First-principles data

Within PBE+D3(BJ), NiRhCl6 in C2 is found to have a ⟨d_NN⟩ (Rh site, 6-fold coordination) of 2.330 Å.
Ti3NbO8 in P2/m (+1.5% biaxial strain in the (100) plane) was studied in GFN1-xTB (tight binding), where its N(E) within ~0.4 eV of E_F equals 0.343 states/eV per atom, its energy relative to the unstrained structure equals 3.160 meV/atom and its ⟨σ_∥⟩ (tension positive) equals 3.521 GPa.